{"compound": "indium oxychloride", "space_group": "#59", "method": "vdW-DF-cx", "volume per atom [Å^3/atom]": 20}
{"compound": "TlBO3", "space_group": "P6322", "method": "r²SCAN+rVV10", "volume per atom [Å^3/atom]": 12}
{"compound": "Ca3Mg4Ge4", "space_group": "#71", "method": "r2SCAN", "volume per atom [Å^3/atom]": 22}
{"compound": "Eu2BN2Cl", "space_group": "#166", "method": "r2SCAN", "remark": "the magnetic order is undecided", "total magnetic moment per atom [μ_B/atom]": 2.3}
{"compound": "Si supercell containing 3 additional H (structure 727762)", "method": "Our DFT code (PBEsol)", "E − E_start [eV]": 0.04}
{"compound": "ZnBeTe2", "space_group": "Pna21", "method": "HSE06", "ΔE_f [eV atom⁻¹]": -0.5}
{"compound": "CaHoAl6", "space_group": "#187", "system": "H_i", "method": "r2SCAN", "remark": "4f moments left out", "E_b of one added H atom [eV]": -0.05, "excess volume of the cell with one added H atom over the pristine cell [Å3]": 2.3, "change in total magnetic moment of the cell on adding one H atom [Bohr magnetons]": 0.00}
{"compound": "scheelite-type hafnium germanate", "system": "(001) slab", "method": "r2SCAN", "valence band maximum below the vacuum level [eV]": 7.9}
{"compound": "NaMgSbO4", "space_group": "#1", "system": "element: Na, temperature: 600, vacancies: 2", "method": "PET-MAD corrected by r²SCAN, by classical dynamics", "activation energy of sodium self-diffusion with 2% vacancies on the sodium sublattice from molecular dynamics with a DFT-corrected interatomic potential [eV]": 0.37}
{"compound": "actinium oxyfluoride", "space_group": "#166", "system": "(0001) slab", "method": "r²SCAN+D4", "valence band maximum below the vacuum level [eV]": 5.5}
{"compound": "C15 MgCu2", "system": "(111) slab", "method": "r2SCAN", "specific surface energy [J m-2]": 1.4}
{"compound": "thallium tantalum selenide", "space_group": "#217", "method": "r2SCAN", "ΔE_f [eV atom⁻¹]": -0.7}
{"compound": "MoS2, doped with 10^20.7 cm⁻³ Nb, grown at 1100 °C with anion share 0.8", "method": "Our DFT code (r²SCAN)", "log10 of the hole concentration in cm⁻³": 20.70, "acceptor ionization energy E_A [eV]": 0.0980, "log10 of the solubility limit in cm⁻³": 20.88, "dopant supersaturation [eV]": -0.139}
{"compound": "BaCu2S2", "space_group": "I4/mmm", "method": "r²SCAN+rVV10", "ΔE_f [eV atom⁻¹]": -1.1}
{"compound": "Co2NiAl3", "space_group": "#164", "method": "r2SCAN", "calculated band gap E_g [eV]": 0.0}
{"compound": "InP with 1.5×10¹⁴ cm⁻³ Be at +0.6% strain", "method": "VASP (PBEsol)", "E_B [meV]": 29.9, "RMS radius [nm]": 3.32, "impurity freeze-out temperature [K]": 49.2}
{"compound": "GaAs–10% GaP solid solution with 10^16.2 cm⁻³ Be doping, grown at 800 °C (anion share 0.5)", "method": "VASP (PBEsol with hybrid band edges)", "log10 of the hole concentration in cm⁻³": 16.19, "log10 of the compensating charge concentration in cm⁻³": 13.71, "log10 of the solubility limit in cm⁻³": 19.98, "dopant supersaturation [eV]": -1.44}
{"compound": "fourfold vacancy beside Mg in polar HfO2 at Δμ(O) = −4.5 eV", "method": "HSE06", "thermal ionisation energy of the first trapped electron [eV]": 1.93, "vertical trap depth of the first electron [eV]": 3.24, "U (correlation energy) [eV]": 0.277}
{"compound": "0.85 µm In2AsP film with a doping density of 1 × 10^15 cm^-3", "method": "golden-rule ionisation rates on PBE orbitals with energies matched to HSE06", "electron-initiated impact ionisation threshold [eV]": 3.47}
{"compound": "BaAuAs", "space_group": "#194", "method": "r²SCAN+rVV10", "total magnetic moment per atom [μ_B/atom]": 0.0}
{"compound": "SrZnOSe", "space_group": "#186", "method": "r2SCAN", "ρ_calc [g/cm^3]": 4.98, "ΔE vs. competing phases [meV/atom]": 0, "crystal binding energy relative to isolated atoms [eV atom⁻¹]": 4.16}
{"compound": "CaAu", "space_group": "#11", "method": "PBE", "ρ_calc [g/cm^3]": 7.64, "crystal binding energy relative to isolated atoms [eV atom⁻¹]": 3.30, "density of states at the Fermi energy [per eV per atom]": 0.45}
{"compound": "LaY2Cu4", "space_group": "Immm", "system": "interstitial H", "method": "r2SCAN", "E_b of one added H atom [eV]": 0.90, "excess volume of the cell with one added H atom over the pristine cell [Å3]": 0.2, "change in total magnetic moment of the cell on adding one H atom [Bohr magnetons]": 0.00}
{"compound": "zinc tellurite", "space_group": "#148", "method": "HSE06", "calculated band gap E_g [eV]": 4.2}